Relaxed structures from a DFT study of the reaction C2H2* → 2 CH* on Al/Co-terminated CoAl(110) precovered with 4.4 AlCl per nm²

They can include metastable forms and reference structures, such as a clean host or a free molecule. Learned potentials proposed many of the starting structures, and made any amorphous part.

A slab (Al36Cl4Co32), relaxed in rev-vdW-DF2 with the first 32 atoms held:
72
Lattice="9.8332 0 0 -3.2777 9.2708 0 0 0 22.5" pbc="T T F"
Al 0 0 6
Co 2.458 0 6
Al 4.917 0 6
Co 7.375 0 6
Co -0.819 2.318 6
Al 1.639 2.318 6
Co 4.097 2.318 6
Al 6.555 2.318 6
Al -1.639 4.635 6
Co 0.819 4.635 6
Al 3.278 4.635 6
Co 5.736 4.635 6
Co -2.458 6.953 6
Al 0 6.953 6
Co 2.458 6.953 6
Al 4.917 6.953 6
Co 0.819 1.159 8.007
Al 3.278 1.159 8.007
Co 5.736 1.159 8.007
Al 8.194 1.159 8.007
Al 0 3.477 8.007
Co 2.458 3.477 8.007
Al 4.917 3.477 8.007
Co 7.375 3.477 8.007
Co -0.819 5.794 8.007
Al 1.639 5.794 8.007
Co 4.097 5.794 8.007
Al 6.555 5.794 8.007
Al -1.639 8.112 8.007
Co 0.819 8.112 8.007
Al 3.278 8.112 8.007
Co 5.736 8.112 8.007
Co 2.459 0 10.009
Al 4.901 0.003 10.012
Co 7.375 0 9.995
Al 1.647 2.304 10.012
Co 4.103 2.326 9.996
Al 6.573 2.319 10.02
Co 9.01 2.321 10.017
Co 0.82 4.636 9.996
Co 5.736 4.636 10.015
Al 8.199 4.619 10.02
Al 3.273 4.652 10.02
Co 7.369 6.945 9.995
Al -0.008 6.968 10.012
Co 2.463 6.95 10.017
Al 4.9 6.952 10.02
Al -3.261 9.267 10.012
Co 0.863 1.128 11.952
Co 5.75 1.186 11.954
Co 2.48 3.498 11.953
Al 4.92 3.48 12.009
Co -0.841 5.772 11.953
Al 6.553 5.791 12.009
Co 0.777 8.143 11.952
Co 5.723 8.084 11.953
Al 8.258 1.093 12.074
Al 0.084 3.439 12.075
Co 7.407 3.455 12.141
Al 1.556 5.832 12.075
Co 4.066 5.817 12.14
Al 3.216 8.178 12.074
Al 3.307 1.2 12.196
Al -1.667 8.07 12.195
Al 6.458 2.126 13.916
Al 3.134 4.481 13.915
Al -1.495 4.788 13.915
Al 5.014 7.142 13.916
Cl 6.331 1.913 15.995
Cl 2.98 4.28 15.994
Cl -1.334 4.992 15.993
Cl 5.147 7.361 15.994
